{"compound": "monoclinic CaNbSi2O7", "space_group": "C2", "method": "r2SCAN and HSE06", "remark": "signs depend on the cell's orientation", "piezoelectric strain coefficient (d34) [pC/N]": -8.6, "piezoelectric strain coefficient (d36) [pC/N]": 4.4}
{"compound": "tetragonal Ta2Co2GaSb", "space_group": "I-42d", "method": "r²SCAN", "remark": "signs depend on the cell's orientation", "piezoelectric strain coefficient (d14) [pC/N]": 7.3, "piezoelectric strain coefficient (d36) [pC/N]": 7.4}